Calculated properties

| compound | symmetry | system | method | remark | result |
|---|---|---|---|---|---|
| added La atom in hydrogenated amorphous silicon carbide with 42% H (SiC:H) | - | charge state +3, E_F at midgap, averaged over the lowest-energy site of each cell | r2SCAN+rVV10 on r2SCAN geometries | not checked against measurements; the glass is a bond-switching model | heat of solution relative to bulk La 2.88 eV; incorporation energy relative to an isolated La atom -1.34 eV |
| LaMg2Cu9 | P6_3/mmc | r2SCAN-relaxed structure | LAK + Boltzmann transport with a constant mean free path | the same calculation in r2SCAN missed its lab check | ordinary R_H at 295 K (H ∥ a, low-field limit, negative if electron-like) 4.57 ×10⁻¹⁰ m³/C; low-field ordinary Hall coefficient R_H at 295 K for B ∥ c -1.67 ×10⁻¹⁰ m³/C; ordinary ⟨R_H⟩ (295 K, B → 0, orientation average) 2.49 ×10⁻¹⁰ m³/C |
| bare Mo(110) surface | - | I atom (bonded to Hf, and to 3 Mo of the surface; one of 3 alike) of intact adsorbed HfI4, adsorption density 0.89 nm⁻² | r2SCAN+rVV10 | partly dissociated, with a bond stretched by over 18% | d(I–Hf) 3.07 angstrom; d_min(I_ads–Mo_surf) 2.88 angstrom; d_max(I–Mo_surf) 3.00 angstrom; vertical distance above the highest heavy atom of the adsorbate-free surface 2.4 angstrom |
| gas-phase dissociative ionization e⁻ + OtBu → tBu + O⁺ + 2 e⁻ | - | parent molecule: tert-butoxyl radical | r2SCAN-D4//ωB97X-D3(BJ) | not checked against measurements | thermodynamic energy threshold E_thr at 0 K 17.59 eV |
| non-crystalline Al2O3 carrying 7.2 fluorine atoms per nm² of surface | - | surface O atom (bonded to 3 Al; 2.4 Å below the adsorbate-free surface's top heavy atom) beside reacted AlMe3 (split into C2H6Al (on F) and CH3 (on Al)), adsorption density 0.90 nm⁻² | HSE06 ΔSCF on r2SCAN+rVV10 geometries | its lab check passed, but had no case like this; one small patch, and a learned potential made the glass; the surface is metastable, as it has a lower form; other products may be lower | E_B(O 1s) (adsorbate-free surface E_vac = 0, calibrated to one experimental line) 537.81 eV; O 1s core-level shift with respect to the substrate line 0.09 eV |
| wurtzite Al0.83Sc0.17N with O on 12.5% of the anion sites and compensating vacancies on 4.17% of the cation sites | - | stress-free, one quasi-random Al38Sc8N42O6 cell | r2SCAN+rVV10 | - | CN_eff(O) 2.8; average first-shell bond length of O 1.835 angstrom |
| Ir_4/ZrN(100) (clean surface) | - | lowest-energy structure found, unreacted with the surface | RPBE | the same calculation in r2SCAN+rVV10 missed its lab check; the program warned about an electronic state | energy gain per atom on clustering of isolated adatoms (positive if clustering is favorable) 0.69 eV; energy cost of splitting off one atom as an isolated adatom 1.08 eV; formation energy per atom relative to the bulk metal 1.01 eV; cluster binding energy per atom with respect to atoms in vacuum (> 0 if bound) 5.52 eV; fragmentation energy, N → 2 + 2 atoms, both fragments adsorbed 1.64 eV |
| the reaction Si3H8* → SiH3SiH2* + SiH3* on Mo/Si-terminated tetragonal MoSi2(110) | - | - | harmonic transition-state theory on RPBE//rev-vdW-DF2 | it probably has a faster way to split | log10 of the reaction probability per incident gas molecule at 300 °C 0.0 |
| α-cristobalite SiO2(101) with a single-silanol density of 4.9 nm⁻² | - | band of the skeletal bend at C bonded to three C and Hf (mixed with the C-C stretch of CH3 bonded to C; 4 modes per cell) at the reacting site after the step O-H* + Hf(MeCp)2Me(OMe) → O-Hf(MeCp)2(OMe)* + CH4, cell area 1.6 nm² | DFT (PBEsol) | such values missed their lab check in r2SCAN+rVV10; the product may have lower forms | intensity-weighted average harmonic wavenumber 618 1/cm |
| a-InGaZnO (In:Ga:Zn = 2:3:1) | - | O atom (bonded to 1 In, 1 Ga and 1 Zn; to 1 In, 2 Ga and 1 Zn without the defect; 1.95 Å from the defect) at an O vacancy (charge +2; the missing O was bonded to 2 Ga and 1 Zn; nearest metals Zn at 1.6 Å, Ga at 2.4 Å, Ga at 2.7 Å, Zn at 3.5 Å and Ga at 3.5 Å) | HSE06 on r2SCAN geometries | such values missed their lab check; a learned potential made the glass | ¹⁷O quadrupolar coupling constant C_Q 4.55 MHz |
| dissociation of adsorbed CF into C* and F* on Co(0001) | - | - | rev-vdW-DF2 | not checked against measurements | reaction energy with each species adsorbed separately -0.19 eV |
| wurtzite AlN doped with 8.33% B on the cation sites | - | (0001) film, ε_xx = ε_yy = +2%, single SQS cell (Al44B4N48) | DFT (PBEsol) | not checked against measurements | static dielectric constant perpendicular to c at fixed strain 9.08; static dielectric constant along c at fixed strain 10.61 |